First-principles data

crystal, symmetry, functional, result
monoclinic strontium calcium titanium oxide (Sr3CaTi4O12), C2, r2SCAN, atomic volume 11.8 A^3/atom
monoclinic rubidium iron sulfide (Rb3FeS3), P21/c, r2SCAN+rVV10, C11 36.9 GPa; C12 12.3 GPa; C13 19.9 GPa; C22 30.2 GPa; C23 13.1 GPa; C33 38.4 GPa